First-principles data

r²SCAN run on Ti2SeS [P-6m2], (11-20) surface, 6.6 Å film finished: E_surf = 1.01 J/m²
PET-OMat-S (machine-learned potential) run on half-Heusler MgNiBi [F-43m], (110) surface, 8.9 Å film finished: E_surf = 0.79 J/m²
vdW-DF-C09 run on ScGaN2 [P3m1], (11-20) surface, 5.1 Å film (remark: doubtful: it includes the strain energy of another functional's geometry) finished: E_surf = 1.78 J/m²
revPBE run on hafnium(IV) oxide (100) surface [P4_2/nmc], 9.0 Å thick finished: E_surf = 1.36 J/m²
PBE+D3(BJ) run on L12 AuCu3 (111) surface [Pm-3m], 8.7 Å thick (remark: doubtful: it includes the strain energy of another functional's geometry) finished: E_surf = 1.83 J/m²
PBEsol run on ilmenite-type zinc metatitanate (10-11) surface [R-3], 8.4 Å thick finished: E_surf = 1.16 J/m²
SevenNet-l3i5 (machine-learned potential) run on AlBN2 (11-20) surface [P3m1], 5.7 Å thick finished: E_surf = 0.35 J/m²
LDA run on zincite (zinc monoxide), (10-10) surface, 8.4 Å thick (remark: doubtful: it includes the strain energy of another functional's geometry) finished: E_surf = 1.09 J/m²
AM05 run on PdNiSi2 (010) surface [Pmc2_1], 5.9 Å thick (remark: doubtful: it includes the strain energy of another functional's geometry) finished: E_surf = 2.03 J/m²
PBEsol run on Co2Ni2Cu (10-11) surface [R-3m], 4.2 Å thick finished: E_surf = 2.66 J/m²
PBE run on yttrium orthoniobate (001) surface [P2_1], 15.8 Å thick (remark: doubtful: it includes the strain energy of another functional's geometry) finished: E_surf = 1.68 J/m²
PET-OMAD-S (machine-learned potential) run on Au3Li [Pm-3m], (111) surface, 11.5 Å film finished: E_surf = 0.92 J/m²